Computed values

formula  space group  case  functional  remark  result
double perovskite NaBa2O6I(110) slab  -  5.9 Å film  DFT-PBEsol  -  E_vac − E_VBM 5.49 eV
In3GaScAlP6  C2, no. 5  -  MS0  -  electron band mass 0.44 mₑ
Hf2Au3  P4/nmm, no. 129  -  PET-OMat-S (machine-learned potential)  without LO-TO splitting  highest optical phonon frequency at Γ 157 cm⁻¹
zircon-type HoPO4(110) slab  -  9.8 Å film  DFT-HSE06  doubtful  calculated band-gap energy 5.89 eV
D022 TiAl3  -  point defect Mo_{Al} (site 2 of 2), 1 in 27  DFT-r2SCAN  -  density of electronic states g(E) within roughly 0.4 eV on either side of the Fermi level 0.466 states/eV per atom
BaNiSe2O8  R-3, no. 148  point defect N_{O} (3-fold site), 1 in 32  r2SCAN+rVV10  -  calculated widest gap in the density of states around EF 1.333 eV; calculated energy of the lowest unoccupied state relative to the highest occupied state 1.333 eV
Ta2NbMo3  P4/mmm, no. 123  neutral point defect Mo_{Nb}, 24-atom cell  DFT-r2SCAN  -  density of electronic states g(E) within roughly 0.4 eV on either side of the Fermi level 0.668 states/eV per atom
KRbAl2As2O  P-1, no. 2  -  DFT-HSE06  -  density ρ 3.453 g cm⁻³; average nearest-neighbor distance ⟨dNN⟩ 2.366 angstrom; a-axis lattice constant 6.155 angstrom; b lattice parameter 7.579 angstrom; c 8.039 angstrom; average nearest-neighbor distance around Rb (CN = 12) 3.518 angstrom